Relaxed structures from a DFT study of Si on C's site at the C core of the basal 30° Shockley partial in SiC (P63mc)

They can include metastable forms and reference structures, such as a clean host or a free molecule. Learned potentials proposed many of the starting structures, and made any amorphous part.

The defect in the dipole's cell (C447Si449, charge -1, net moment 1 μB), relaxed in r2SCAN:
896
Lattice="19.1785 -20.1684 -0.681 18.2296 20.1684 0.7312 0 0 12.3107" pbc="T T T"
Si 12.133 0.361 0.049
Si 20.823 -2.199 0.128
C 15.437 -0.329 0.06
C 17.264 -17.957 0.194
Si 20.825 -17.33 0.199
C 20.901 -5.353 0.239
Si 19.109 -4.729 0.224
C 19.06 -2.834 0.152
C 24.435 -2.8 0.182
Si 15.505 -2.22 0.175
Si 26.21 -2.138 0.195
C 15.549 -15.436 0.286
C 20.88 -15.438 0.252
Si 19.108 -14.808 0.262
C 19.138 -12.912 0.291
C 24.493 -12.913 0.317
Si 15.584 -12.291 0.324
Si 20.922 -12.287 0.293
C 15.595 -10.409 0.323
C 20.932 -10.396 0.303
Si 17.37 -9.774 0.301
Si 22.714 -9.761 0.324
C 17.367 -7.882 0.281
C 22.708 -7.859 0.317
Si 15.587 -7.265 0.294
Si 20.92 -7.244 0.282
C 15.572 -5.381 0.263
Si 13.789 -4.765 0.299
Si 24.475 -4.696 0.276
C 13.759 -2.871 0.25
C 13.805 -12.907 0.364
C 10.257 -10.399 0.427
C 26.287 -10.399 0.386
Si 12.038 -9.782 0.373
C 12.036 -7.905 0.352
Si 10.252 -7.301 0.413
Si 26.286 -7.211 0.393
C 10.248 -5.437 0.415
C 26.282 -5.299 0.358
Si 10.239 -2.519 0.394
Si 28.071 -9.767 0.453
C 28.067 -7.853 0.478
Si 8.457 -4.826 0.509
Si 29.895 -4.699 0.544
C 31.673 -5.35 0.598
C 8.442 -2.971 0.566
C 29.94 -2.802 0.604
C 3.209 -2.846 0.67
Si 4.988 -2.221 0.657
Si 31.752 -2.192 0.691
C 5.042 -0.325 0.75
C 31.878 -0.298 0.838
Si 3.304 0.314 0.778
Si 35.415 0.321 0.841
Si 8.493 0.351 0.757
Si 30.142 0.343 0.91
C 3.41 2.207 0.88
C 8.79 2.202 1.037
C 30.201 2.241 1.025
Si 7.015 2.831 0.96
Si 33.736 2.845 0.963
C 7.067 4.718 1.004
Si 5.289 5.355 0.97
Si 7.109 7.863 1.044
Si 28.48 2.97 1.141
Si 10.7 5.303 1.13
Si 32.016 5.373 1.069
C 10.691 7.22 1.127
C 28.49 4.825 1.162
Si 26.71 5.418 1.24
C 26.708 7.293 1.231
Si 12.475 7.857 1.208
Si 28.488 7.9 1.172
C 12.465 9.758 1.217
Si 24.926 10.394 1.229
C 24.927 12.272 1.226
Si 12.473 12.924 1.249
C 25.002 2.251 1.314
C 12.511 4.717 1.262
C 23.184 4.752 1.321
Si 16.08 5.352 1.326
Si 21.406 5.372 1.341
C 16.054 7.25 1.284
C 21.385 7.263 1.309
Si 17.829 7.877 1.304
Si 23.154 7.895 1.284
C 17.819 9.766 1.293
C 23.148 9.773 1.267
Si 14.25 10.392 1.263
Si 19.597 10.399 1.293
C 14.253 12.293 1.283
C 19.603 12.292 1.302
Si 17.828 12.916 1.31
Si 23.158 12.906 1.272
C 17.85 14.805 1.343
C 23.17 14.787 1.305
Si 16.08 15.438 1.341
Si 21.407 15.431 1.341
Si 25.078 0.352 1.435
C 14.37 2.198 1.413
C 19.716 2.216 1.424
Si 12.554 2.829 1.354
Si 17.926 2.837 1.423
Si 23.227 2.864 1.37
C 17.87 4.728 1.356
C 16.128 17.334 1.403
Si 17.917 17.964 1.422
C 23.349 -0.298 1.524
Si 19.816 0.32 1.531
C 17.992 19.859 1.502
C 18.072 -0.32 1.571
Si 14.536 0.299 1.593
C 19.923 -17.958 1.725
Si 18.161 -17.329 1.742
C 16.4 -2.846 1.723
C 21.736 -2.823 1.69
Si 18.155 -2.209 1.679
Si 23.505 -2.182 1.686
C 12.81 -0.35 1.669
C 18.211 -15.439 1.795
Si 16.443 -14.806 1.825
Si 21.785 -14.81 1.802
C 21.814 -12.911 1.831
Si 18.25 -12.29 1.835
C 18.26 -10.402 1.839
Si 20.039 -9.767 1.838
C 14.704 -7.893 1.842
C 20.033 -7.872 1.823
Si 18.249 -7.253 1.813
C 18.23 -5.366 1.775
C 23.585 -5.334 1.818
Si 16.444 -4.739 1.786
Si 21.785 -4.718 1.772
C 27.209 -2.721 1.815
Si 12.851 -2.244 1.782
C 16.469 -12.914 1.855
Si 12.924 -12.278 1.913
Si 23.603 -12.289 1.855
C 12.93 -10.403 1.905
C 23.608 -10.392 1.871
Si 14.706 -9.778 1.865
Si 25.394 -9.758 1.916
C 25.389 -7.846 1.921
Si 12.925 -7.283 1.878
Si 23.599 -7.23 1.861
C 12.919 -5.411 1.858
Si 11.142 -4.816 1.944
Si 27.192 -4.654 1.903
C 11.129 -2.947 1.946
Si 9.365 -9.78 1.976
C 9.362 -7.907 1.963
Si 7.586 -7.289 2.03
Si 28.966 -7.223 2.035
C 7.587 -5.425 2.061
C 28.976 -5.317 2.052
Si 5.832 -4.755 2.112
Si 7.634 -2.253 2.134
Si 29.052 -2.16 2.144
Si 32.581 -4.722 2.161
C 5.853 -2.865 2.173
C 32.63 -2.825 2.229
Si 2.344 -2.208 2.223
Si 34.428 -2.201 2.269
C 7.67 -0.358 2.262
C 2.41 -0.312 2.304
Si 0.66 0.319 2.322
Si 5.947 0.298 2.306
Si 27.637 0.549 2.347
C 34.515 -0.306 2.368
Si 32.759 0.329 2.404
Si 4.326 2.83 2.44
C 29.275 -0.294 2.455
C 6.094 2.191 2.46
C 32.842 2.218 2.497
C 4.382 4.724 2.493
Si 9.782 2.742 2.634
Si 31.091 2.86 2.566
C 9.793 4.662 2.636
C 31.124 4.748 2.614
Si 7.998 5.316 2.567
C 8.006 7.23 2.59
C 27.621 2.368 2.704
Si 29.37 5.416 2.694
C 29.377 7.292 2.703
Si 9.793 7.852 2.657
C 9.787 9.759 2.682
Si 11.57 10.395 2.747
Si 25.854 2.917 2.823
C 25.828 4.789 2.797
Si 13.399 5.342 2.806
Si 24.055 5.396 2.843
C 13.379 7.243 2.765
C 18.723 7.256 2.849
C 24.043 7.279 2.82
Si 15.157 7.87 2.812
Si 20.494 7.884 2.846
Si 25.818 7.901 2.777
C 15.146 9.763 2.808
C 20.486 9.77 2.83
C 25.815 9.772 2.76
Si 16.926 10.396 2.83
Si 22.262 10.401 2.811
C 11.57 12.303 2.773
C 16.932 12.292 2.844
C 22.266 12.288 2.815
Si 15.153 12.916 2.832
Si 20.495 12.915 2.842
C 11.631 2.169 2.866
C 22.363 2.229 2.928
Si 15.249 2.827 2.949
Si 20.583 2.847 2.949
C 15.196 4.72 2.868
C 20.531 4.736 2.891
Si 18.748 5.361 2.888
C 15.177 14.808 2.864
C 20.514 14.801 2.875
Si 18.748 15.436 2.891
C 26.058 -0.248 2.989
Si 22.453 0.335 3.043
C 17.051 2.208 2.973
C 18.79 17.33 2.95
C 15.431 -0.333 3.142
C 20.71 -0.312 3.088
Si 11.815 0.273 3.147
Si 17.168 0.311 3.094
C 19.058 -2.835 3.232
Si 20.82 -2.2 3.208
C 17.264 -17.957 3.271
Si 20.828 -17.331 3.278
C 20.881 -15.44 3.331
Si 19.109 -14.808 3.34
C 15.568 -5.378 3.34
C 20.9 -5.354 3.318
Si 19.108 -4.729 3.303
C 13.748 -2.865 3.324
C 24.452 -2.788 3.259
Si 15.497 -2.221 3.253
Si 26.239 -2.118 3.279
C 15.55 -15.435 3.363
C 13.806 -12.907 3.441
C 19.138 -12.913 3.369
C 24.498 -12.921 3.394
Si 15.584 -12.289 3.401
Si 20.923 -12.288 3.371
C 15.594 -10.407 3.4
C 20.932 -10.397 3.381
Si 17.369 -9.772 3.378
Si 22.713 -9.761 3.403
C 12.035 -7.898 3.43
C 17.365 -7.881 3.358
C 22.707 -7.861 3.395
Si 15.584 -7.262 3.372
Si 20.92 -7.244 3.361
C 26.285 -5.299 3.434
Si 13.785 -4.756 3.377
Si 24.482 -4.69 3.354
C 10.257 -10.395 3.505
C 26.287 -10.4 3.464
Si 12.037 -9.777 3.451
Si 28.071 -9.767 3.531
Si 10.252 -7.291 3.489
Si 26.286 -7.211 3.469
C 10.249 -5.426 3.495
Si 10.24 -2.294 3.505
C 10.234 -0.492 3.457
C 28.068 -7.853 3.555
Si 8.479 -4.786 3.585
Si 29.894 -4.7 3.627
C 8.478 -2.914 3.641
C 31.672 -5.35 3.676
C 3.213 -2.845 3.747
C 29.935 -2.804 3.694
Si 4.994 -2.22 3.733
Si 31.747 -2.188 3.776
C 5.053 -0.325 3.827
Si 8.653 0.249 3.826
C 31.858 -0.294 3.934
Si 3.312 0.314 3.856
Si 35.417 0.321 3.918
Si 30.101 0.351 4.006
C 3.414 2.206 3.958
Si 7.04 2.795 4.032
Si 33.736 2.845 4.04
Si 5.298 5.343 4.048
C 8.823 2.137 4.099
C 30.204 2.239 4.109
C 7.081 4.695 4.082
Si 32.017 5.373 4.147
Si 7.11 7.862 4.123
Si 28.475 2.927 4.228
C 28.486 4.801 4.244
Si 10.699 5.301 4.206
C 10.691 7.218 4.206
C 12.505 4.696 4.332
Si 26.713 5.413 4.318
C 26.71 7.291 4.309
Si 12.474 7.857 4.287
Si 28.487 7.904 4.25
C 12.465 9.759 4.296
C 23.149 9.773 4.344
Si 14.249 10.392 4.34
Si 24.925 10.395 4.308
C 24.925 12.272 4.306
Si 12.472 12.924 4.327
C 25.002 2.26 4.388
Si 12.533 2.795 4.416
Si 23.229 2.865 4.444
C 17.87 4.727 4.434
C 23.185 4.753 4.397
Si 16.08 5.351 4.405
Si 21.407 5.373 4.418
C 16.055 7.249 4.362
C 21.385 7.264 4.386
Si 17.829 7.877 4.382
Si 23.154 7.895 4.361
C 17.819 9.766 4.371
Si 19.597 10.399 4.371
C 14.253 12.293 4.361
C 19.602 12.292 4.38
Si 17.827 12.915 4.388
Si 23.158 12.908 4.35
C 17.85 14.805 4.42
C 23.171 14.79 4.382
Si 16.08 15.438 4.419
Si 21.409 15.432 4.418
Si 25.118 0.369 4.496
C 14.359 2.193 4.487
C 19.714 2.216 4.503
Si 17.924 2.836 4.502
C 16.128 17.333 4.48
Si 17.918 17.964 4.499
C 23.371 -0.29 4.583
Si 19.811 0.319 4.611
C 17.993 19.859 4.579
C 12.781 -0.354 4.716
C 18.063 -0.321 4.651
Si 14.503 0.294 4.653
C 19.923 -17.959 4.803
Si 18.161 -17.329 4.82
Si 21.788 -4.717 4.848
C 16.394 -2.846 4.801
C 21.741 -2.821 4.764
Si 18.151 -2.21 4.757
Si 23.51 -2.174 4.758
C 18.211 -15.439 4.873
Si 16.443 -14.806 4.903
Si 21.787 -14.812 4.879
C 16.469 -12.914 4.932
C 21.815 -12.913 4.908
Si 18.25 -12.29 4.913
Si 23.605 -12.293 4.931
C 18.26 -10.402 4.917
C 23.609 -10.394 4.948
Si 14.705 -9.776 4.942
Si 20.038 -9.767 4.916
C 14.703 -7.891 4.92
C 20.032 -7.872 4.901
Si 18.248 -7.253 4.891
Si 23.599 -7.23 4.937
C 12.917 -5.406 4.936
C 18.228 -5.366 4.853
C 23.586 -5.335 4.892
Si 16.441 -4.738 4.864
C 27.2 -2.731 4.896
Si 12.846 -2.24 4.863
Si 12.924 -12.276 4.99
C 12.929 -10.401 4.982
Si 25.394 -9.759 4.993
C 9.363 -7.9 5.04
C 25.389 -7.846 4.998
Si 12.924 -7.277 4.956
Si 11.14 -4.796 5.015
Si 27.19 -4.658 4.982
C 11.126 -2.942 5.016
Si 9.365 -9.775 5.053
Si 7.588 -7.278 5.103
Si 28.965 -7.225 5.113
C 7.592 -5.407 5.129
C 28.974 -5.321 5.13
Si 5.834 -4.75 5.188
Si 32.582 -4.723 5.238
C 5.855 -2.862 5.25
Si 7.633 -2.243 5.211
Si 29.023 -2.148 5.223
C 32.634 -2.828 5.304
Si 2.347 -2.208 5.3
Si 34.431 -2.201 5.345
C 7.685 -0.354 5.322
C 2.414 -0.313 5.38
C 34.522 -0.307 5.443
Si 0.661 0.318 5.4
Si 5.964 0.296 5.379
C 29.162 -0.264 5.516
Si 32.771 0.33 5.472
C 6.102 2.187 5.536
Si 4.333 2.827 5.517
C 32.845 2.22 5.574
Si 31.095 2.862 5.64
C 4.385 4.72 5.571
Si 8.001 5.309 5.644
Si 9.788 2.726 5.702
C 9.794 4.652 5.711
C 31.125 4.749 5.691
C 8.007 7.225 5.667
Si 9.793 7.85 5.735
C 27.593 2.371 5.777
Si 29.371 5.419 5.763
C 13.376 7.234 5.84
C 29.378 7.293 5.777
C 9.787 9.758 5.76
C 25.816 9.773 5.837
Si 11.569 10.394 5.825
C 11.629 2.158 5.948
Si 25.839 2.928 5.898
C 15.194 4.715 5.944
C 25.823 4.796 5.876
Si 13.394 5.328 5.878
Si 24.052 5.399 5.921
C 18.724 7.256 5.927
C 24.042 7.282 5.898
Si 15.155 7.867 5.888
Si 20.495 7.885 5.923
Si 25.818 7.901 5.854
C 15.144 9.761 5.885
C 20.486 9.77 5.908
Si 16.926 10.395 5.907
Si 22.262 10.402 5.888
C 11.569 12.302 5.851
C 16.931 12.291 5.922
C 22.266 12.289 5.892
Si 15.153 12.915 5.91
Si 20.495 12.915 5.92
C 15.178 14.807 5.942
C 25.952 -0.286 6.045
C 17.044 2.207 6.05
C 22.368 2.229 6.004
Si 15.24 2.821 6.022
Si 20.586 2.847 6.025
C 20.533 4.736 5.968
Si 18.75 5.362 5.964
C 20.514 14.802 5.952
Si 18.748 15.437 5.969
C 18.791 17.331 6.028
Si 22.467 0.335 6.11
Si 27.592 0.554 6.141
C 15.405 -0.332 6.215
C 20.722 -0.312 6.159
Si 11.813 0.262 6.204
Si 17.152 0.31 6.169
C 17.263 -17.957 6.349
C 19.062 -2.836 6.305
C 24.436 -2.8 6.337
Si 15.491 -2.221 6.331
Si 20.825 -2.2 6.283
Si 20.829 -17.332 6.354
C 15.549 -15.436 6.441
C 20.882 -15.441 6.408
Si 19.11 -14.809 6.417
C 19.139 -12.913 6.446
Si 20.924 -12.289 6.448
C 17.363 -7.88 6.436
Si 15.583 -7.261 6.449
Si 20.92 -7.244 6.437
C 15.565 -5.378 6.418
C 20.902 -5.354 6.394
Si 19.11 -4.73 6.379
Si 24.476 -4.696 6.432
C 13.743 -2.864 6.406
Si 26.211 -2.138 6.351
C 13.805 -12.907 6.518
C 24.498 -12.922 6.473
Si 15.584 -12.289 6.479
C 15.593 -10.406 6.477
C 20.932 -10.397 6.458
C 26.287 -10.401 6.542
Si 12.037 -9.776 6.528
Si 17.369 -9.772 6.455
Si 22.714 -9.762 6.48
C 12.034 -7.896 6.507
C 22.708 -7.86 6.472
Si 26.286 -7.211 6.548
C 26.283 -5.299 6.513
Si 13.781 -4.754 6.455
C 10.227 -0.497 6.521
C 10.258 -10.397 6.581
Si 28.071 -9.768 6.608
C 28.067 -7.854 6.634
Si 10.253 -7.284 6.566
C 10.25 -5.416 6.572
Si 10.239 -2.305 6.566
Si 8.478 -4.784 6.661
Si 29.895 -4.699 6.699
C 8.476 -2.915 6.718
C 31.673 -5.35 6.753
C 3.215 -2.844 6.825
C 29.939 -2.802 6.759
Si 4.997 -2.219 6.81
Si 31.752 -2.192 6.846
C 5.061 -0.325 6.901
Si 3.316 0.312 6.931
Si 8.639 0.255 6.881
C 31.878 -0.298 6.993
Si 35.414 0.321 6.996
C 3.417 2.204 7.035
Si 30.142 0.343 7.066
Si 7.04 2.795 7.109
Si 33.735 2.845 7.118
Si 5.299 5.341 7.126
C 8.824 2.135 7.174
C 30.201 2.241 7.181
C 7.082 4.694 7.16
Si 32.016 5.373 7.224
Si 7.111 7.861 7.199
Si 28.48 2.97 7.297
C 28.49 4.825 7.318
Si 10.698 5.295 7.282
C 10.691 7.214 7.283
Si 28.488 7.901 7.327
C 12.502 4.687 7.41
Si 26.71 5.418 7.395
C 16.055 7.248 7.437
C 26.709 7.294 7.387
Si 12.473 7.855 7.362
Si 23.155 7.896 7.439
C 12.465 9.757 7.372
C 17.819 9.766 7.448
C 23.149 9.774 7.422
Si 14.249 10.391 7.418
Si 19.597 10.399 7.448
Si 24.926 10.398 7.383
C 14.253 12.292 7.439
C 24.927 12.277 7.38
Si 12.472 12.924 7.405
Si 23.158 12.909 7.427
C 25.003 2.251 7.469
Si 12.528 2.783 7.496
Si 23.228 2.864 7.524
C 17.871 4.727 7.509
C 23.185 4.752 7.476
Si 16.081 5.351 7.478
Si 21.407 5.372 7.496
C 21.385 7.264 7.464
Si 17.829 7.877 7.459
C 19.602 12.292 7.457
Si 17.827 12.915 7.466
C 17.85 14.805 7.497
C 23.172 14.791 7.458
Si 16.079 15.438 7.496
Si 21.409 15.432 7.495
Si 25.078 0.352 7.59
C 14.354 2.19 7.568
C 19.716 2.216 7.577
Si 17.926 2.837 7.574
C 16.127 17.334 7.558
Si 17.917 17.964 7.576
C 18.077 -0.323 7.712
C 23.351 -0.298 7.678
Si 14.486 0.292 7.735
Si 19.819 0.32 7.68
C 17.991 19.859 7.656
C 21.737 -2.824 7.845
Si 18.156 -2.211 7.829
Si 23.506 -2.182 7.841
C 12.738 -0.357 7.814
C 19.923 -17.958 7.879
Si 18.161 -17.329 7.896
C 18.23 -5.367 7.929
Si 16.444 -4.741 7.938
Si 21.786 -4.718 7.927
C 16.402 -2.85 7.87
Si 12.843 -2.241 7.946
C 18.211 -15.439 7.95
Si 16.443 -14.806 7.979
Si 21.787 -14.812 7.956
C 16.469 -12.914 8.009
C 21.815 -12.913 7.986
Si 18.25 -12.29 7.989
Si 23.605 -12.292 8.009
C 18.26 -10.402 7.993
C 23.609 -10.394 8.025
Si 14.705 -9.776 8.02
Si 20.039 -9.767 7.993
C 14.701 -7.89 7.998
C 20.033 -7.872 7.978
Si 12.92 -7.276 8.034
Si 18.249 -7.253 7.968
Si 23.599 -7.23 8.016
C 12.91 -5.401 8.014
C 23.585 -5.334 7.973
C 27.209 -2.721 7.97
Si 12.924 -12.278 8.067
C 12.929 -10.402 8.058
Si 9.364 -9.779 8.127
Si 25.394 -9.759 8.071
C 9.361 -7.906 8.112
C 25.389 -7.847 8.076
Si 11.13 -4.788 8.097
Si 27.192 -4.654 8.059
C 11.106 -2.91 8.11
Si 7.588 -7.279 8.179
Si 28.966 -7.223 8.19
C 7.592 -5.407 8.206
C 28.976 -5.317 8.207
Si 5.834 -4.752 8.266
Si 32.581 -4.722 8.316
C 5.857 -2.862 8.33
Si 7.638 -2.253 8.29
Si 29.052 -2.16 8.299
C 32.629 -2.825 8.384
Si 2.344 -2.208 8.375
Si 34.428 -2.201 8.424
C 7.7 -0.36 8.391
C 2.409 -0.313 8.452
C 34.514 -0.306 8.523
Si 0.659 0.319 8.474
Si 5.964 0.293 8.453
Si 27.637 0.549 8.503
C 29.275 -0.294 8.61
Si 32.759 0.329 8.559
C 6.103 2.184 8.613
Si 4.332 2.826 8.594
C 4.386 4.72 8.649
C 32.842 2.218 8.652
Si 31.091 2.86 8.722
Si 8 5.31 8.722
C 8.007 7.225 8.745
Si 9.782 2.728 8.784
C 9.793 4.651 8.791
C 31.124 4.748 8.769
Si 29.37 5.416 8.849
Si 9.793 7.849 8.812
C 9.787 9.758 8.837
C 27.621 2.368 8.86
Si 13.399 5.335 8.948
C 13.379 7.238 8.914
C 29.377 7.292 8.858
Si 25.818 7.901 8.932
C 25.815 9.772 8.913
Si 11.569 10.394 8.902
C 11.569 12.302 8.929
C 11.621 2.146 9.04
Si 25.854 2.917 8.979
C 15.198 4.718 9.017
C 20.531 4.736 9.046
C 25.828 4.789 8.952
Si 18.749 5.361 9.042
Si 24.055 5.396 8.999
C 18.723 7.256 9.004
C 24.043 7.279 8.976
Si 15.156 7.868 8.964
Si 20.495 7.884 9.001
C 15.145 9.762 8.962
C 20.486 9.77 8.985
Si 16.926 10.395 8.985
Si 22.262 10.402 8.965
C 16.931 12.292 8.999
C 22.266 12.289 8.968
Si 15.152 12.916 8.987
Si 20.495 12.915 8.996
C 15.177 14.808 9.019
C 20.514 14.801 9.028
Si 18.747 15.436 9.046
C 26.058 -0.248 9.144
C 17.055 2.208 9.122
C 22.364 2.229 9.082
Si 15.252 2.826 9.092
Si 20.584 2.847 9.103
C 18.789 17.33 9.104
C 20.711 -0.312 9.24
Si 17.181 0.311 9.229
Si 22.454 0.335 9.197
C 15.455 -0.337 9.26
C 17.264 -17.957 9.426
Si 20.826 -17.33 9.431
C 19.059 -2.835 9.384
C 24.452 -2.788 9.414
Si 15.507 -2.224 9.399
Si 20.821 -2.199 9.361
Si 26.239 -2.118 9.434
Si 11.818 0.254 9.355
C 15.55 -15.435 9.518
C 20.88 -15.439 9.485
Si 19.108 -14.808 9.494
C 19.138 -12.913 9.524
Si 20.923 -12.288 9.525
C 20.931 -10.397 9.535
Si 17.37 -9.774 9.533
C 17.367 -7.882 9.513
C 22.707 -7.861 9.55
Si 15.587 -7.265 9.526
Si 20.92 -7.244 9.515
C 15.572 -5.382 9.494
C 20.9 -5.354 9.472
Si 13.791 -4.765 9.529
Si 19.109 -4.729 9.457
Si 24.481 -4.69 9.509
C 13.762 -2.875 9.473
C 13.806 -12.907 9.595
C 24.497 -12.92 9.551
Si 15.584 -12.291 9.555
C 15.594 -10.409 9.553
C 26.287 -10.4 9.619
Si 12.038 -9.781 9.604
Si 22.713 -9.761 9.557
C 12.035 -7.903 9.584
Si 10.25 -7.302 9.638
Si 26.286 -7.211 9.624
C 10.244 -5.443 9.641
C 26.284 -5.299 9.589
C 10.257 -10.396 9.658
Si 28.071 -9.767 9.685
C 28.067 -7.854 9.71
Si 8.477 -4.796 9.743
Si 10.242 -2.341 9.701
C 31.672 -5.35 9.831
Si 29.894 -4.7 9.782
C 8.473 -2.92 9.808
C 29.935 -2.804 9.849
C 3.209 -2.846 9.9
Si 4.988 -2.22 9.886
Si 31.747 -2.188 9.931
C 10.223 -0.503 10.022
C 5.04 -0.324 9.967
Si 3.304 0.314 10.002
Si 8.565 0.26 9.955
C 31.858 -0.294 10.09
Si 35.417 0.321 10.072
C 3.412 2.206 10.111
Si 30.101 0.351 10.161
Si 7.029 2.802 10.19
Si 33.736 2.845 10.195
C 7.079 4.698 10.239
Si 5.296 5.345 10.204
C 8.809 2.134 10.252
C 30.204 2.239 10.265
Si 32.017 5.373 10.301
Si 7.111 7.862 10.277
Si 28.475 2.926 10.384
C 28.486 4.8 10.399
Si 10.701 5.298 10.358
C 10.692 7.216 10.36
Si 12.475 7.855 10.438
Si 28.487 7.903 10.404
C 12.465 9.757 10.45
C 25.002 2.26 10.543
C 12.512 4.706 10.477
Si 26.712 5.413 10.473
C 16.054 7.249 10.515
C 21.384 7.264 10.541
C 26.709 7.291 10.464
Si 17.829 7.877 10.536
Si 23.154 7.895 10.516
C 17.819 9.766 10.526
C 23.148 9.773 10.499
Si 14.249 10.391 10.495
Si 19.597 10.399 10.526
Si 24.926 10.395 10.46
C 14.253 12.293 10.516
C 19.603 12.292 10.535
C 24.926 12.272 10.454
Si 12.472 12.923 10.482
Si 17.828 12.915 10.543
Si 23.157 12.907 10.503
C 23.169 14.788 10.534
C 14.38 2.195 10.636
Si 12.558 2.816 10.562
Si 23.228 2.865 10.599
C 17.87 4.727 10.588
C 23.184 4.752 10.553
Si 16.08 5.351 10.556
Si 21.406 5.372 10.573
C 17.85 14.805 10.575
Si 16.08 15.438 10.574
Si 21.407 15.431 10.572
C 16.128 17.333 10.634
C 23.369 -0.289 10.739
Si 25.117 0.369 10.651
C 19.716 2.216 10.657
Si 17.927 2.837 10.653
Si 17.918 17.964 10.653
C 17.993 19.859 10.732
C 12.902 -0.363 10.825
C 18.069 -0.32 10.799
Si 14.583 0.296 10.775
Si 19.814 0.32 10.763
C 21.739 -2.82 10.92
Si 18.155 -2.209 10.909
Si 23.509 -2.174 10.913
C 19.922 -17.958 10.957
Si 18.16 -17.329 10.975
C 18.21 -15.439 11.028
Si 21.783 -14.809 11.034
Si 18.249 -7.253 11.046
C 18.23 -5.366 11.008
C 23.586 -5.334 11.047
Si 16.444 -4.74 11.017
Si 21.787 -4.716 11.003
C 16.4 -2.846 10.952
Si 12.879 -2.264 11.014
Si 16.443 -14.806 11.058
C 16.469 -12.914 11.087
C 21.813 -12.91 11.063
Si 12.924 -12.278 11.145
Si 18.25 -12.29 11.068
Si 23.602 -12.289 11.086
C 12.93 -10.404 11.137
C 18.26 -10.403 11.071
C 23.608 -10.392 11.103
Si 14.709 -9.782 11.097
Si 20.039 -9.767 11.071
Si 25.394 -9.758 11.148
C 14.711 -7.902 11.075
C 20.033 -7.872 11.056
Si 12.934 -7.298 11.111
Si 23.599 -7.23 11.092
C 12.938 -5.437 11.09
Si 27.19 -4.658 11.137
C 11.174 -3.041 11.142
C 27.199 -2.732 11.051
Si 9.364 -9.78 11.207
C 9.362 -7.907 11.193
C 25.389 -7.845 11.153
Si 11.161 -4.864 11.154
Si 7.585 -7.289 11.255
Si 28.966 -7.225 11.268
C 7.584 -5.423 11.279
C 28.974 -5.321 11.285
Si 5.826 -4.758 11.343
Si 32.583 -4.723 11.393
C 5.838 -2.872 11.405
Si 7.608 -2.261 11.376
Si 29.023 -2.148 11.378
C 32.635 -2.828 11.46
Si 2.344 -2.208 11.454
Si 34.431 -2.201 11.5
C 7.61 -0.359 11.461
C 2.411 -0.312 11.532
Si 5.916 0.301 11.531
C 34.523 -0.307 11.598
Si 0.659 0.319 11.554
Si 32.771 0.33 11.628
C 29.162 -0.263 11.671
C 6.089 2.195 11.693
C 32.846 2.22 11.729
Si 4.323 2.834 11.672
C 4.38 4.726 11.726
Si 31.095 2.862 11.796
C 31.125 4.749 11.846
Si 8 5.314 11.8
C 8.008 7.228 11.822
C 27.592 2.371 11.933
Si 9.794 2.726 11.868
C 9.798 4.652 11.867
Si 29.371 5.418 11.918
C 29.377 7.293 11.932
Si 9.794 7.852 11.889
C 9.787 9.759 11.914
Si 10.212 -0.459 11.958
C 25.823 4.796 12.032
Si 13.399 5.337 12.032
C 13.378 7.239 11.994
Si 15.156 7.869 12.043
Si 25.817 7.9 12.009
C 15.145 9.762 12.04
C 25.814 9.772 11.991
Si 11.57 10.394 11.98
Si 22.262 10.401 12.043
C 11.57 12.302 12.006
C 22.267 12.289 12.046
C 11.694 2.218 12.109
Si 25.839 2.927 12.053
C 15.197 4.719 12.099
C 20.532 4.736 12.124
Si 18.748 5.361 12.12
Si 24.052 5.399 12.076
C 18.723 7.256 12.082
C 24.042 7.281 12.053
Si 20.494 7.884 12.079
C 20.486 9.77 12.063
Si 16.926 10.395 12.063
C 16.932 12.292 12.077
Si 15.153 12.915 12.065
Si 20.495 12.915 12.075
C 15.178 14.807 12.097
C 20.514 14.801 12.107
Si 18.748 15.436 12.124
C 25.951 -0.286 12.2
C 17.053 2.208 12.204
C 22.367 2.229 12.16
Si 15.252 2.827 12.175
Si 20.585 2.847 12.181
C 18.789 17.33 12.182
C 20.719 -0.311 12.317
Si 17.173 0.312 12.326
Si 22.465 0.335 12.267
Si 27.592 0.553 12.296
